Calculated properties

With HSE06, we obtain for a neutral missing oxygen atom in TaBiNa6O8 (P2, no. 3) a M_tot(with vacancy) − M_tot(pristine) of 0.00 μ_B.